Simulation summary

* Ga vacancy near the interface of Al2O3 on GaN(0001), 0.8 Å into the GaN from interface 1, the Ga face, (0001), of GaN against Al2O3, at a site bonded to 3 N + 1 O: HISS (remark: one site in one model; a metastable level in HSE06; includes a wider rearrangement of the stack; not converged with the cell's size; the same calculation in HSE06 missed its lab check) (-1/-2) charge transition level above the VBM of GaN 2.15 eV
* O vacancy near the interface of a SiO2 layer on the polar faces of GaN, 4.8 Å into the amorphous SiO2 from interface 2, the N face, (000-1), of GaN against SiO2, at a site bonded to 2 Si: TASK (remark: one site in one model; a metastable level in HSE06; the same calculation in HSE06 missed its lab check) (+1/0) charge transition level above the VBM of GaN 0.67 eV